First-principles data

1. ZrMoN (P4/nmm), at 12 GPa: GGA-PBEsol volume 12.6 Å³/atom
2. SrZrN2 (R-3m), +2.4% (0001) biaxial strain: HSE volume 15.0 Å³/atom
3. RuRh4Al5 (P4/mmm): r²SCAN volume 13.2 Å³/atom
4. Cu5Si (P-62m): GGA-PBEsol volume 11.4 Å³/atom
5. CoNiCu (Imm2): HSE (remark: doubtful: it relaxed to a cell whose proportions differ from the given one's by over 8%) volume 11.9 Å³/atom
6. YVSe4 (I41/a): r2SCAN-L volume 25.1 Å³/atom
7. V2MoSi (Ama2): HSE volume 13.2 Å³/atom
8. AgCdGaSe3 (Cm): r2SCAN+D3(BJ)-ATM volume 25.9 Å³/atom